Calculations on an isolated 0.64 nm thick (001) slab of TiSi2 (space group No. 70) (cell axes a, b, c in order of increasing length, atomic layers: 3, adsorbate: ordered atomic F on the top side, areal density: 5.1 atoms/nm²) with RPBE on rescaled r2SCAN geometries (remark: this method missed its lab check on elements' work functions) yield an electron work function W, mean of the top and bottom sides of 4.81 eV.

Calculations on H2O2-mediated cleavage of the Sn–N bond in aqueous solution (O–O bond preserved, oxidised tin nitride surface modelled as a Sn(OH)3-NHSn(OH)3 cluster) (3 additional explicit water molecules, 1 M etchant, pathway in which the metal first binds the incoming group) with LC-ωPBE-D3(BJ)/SMD//B3LYP-D4 (remark: this method missed its lab check; a lower path may exist; the metal has fewer neighbors than in many solids, so may react far more easily than its film; the metal may hold too few waters; ωB97M-V's barriers on metals are below measured ones; forms with a further bridge, which can be much lower, were left out) yield a ΔG‡(25 °C, largest rise from reactants or any earlier minimum) of 108.2 kJ/mol and a lg(k/s⁻¹) per bond from Eyring theory at 25 °C and c(etchant) = 1 mol/L of -6.2.